Task: estimate the PET-OMat-S+D3(BJ) (machine-learned potential) result for Al2BGa2P5 [R3m].
Answer: G_VRH 51.94 GPa, aggregate Young's modulus Y (VRH) 131.8 GPa, elastic constant C11 163.9 GPa, elastic constant C12 58.49 GPa, elastic constant C13 51.07 GPa and elastic constant C33 209.8 GPa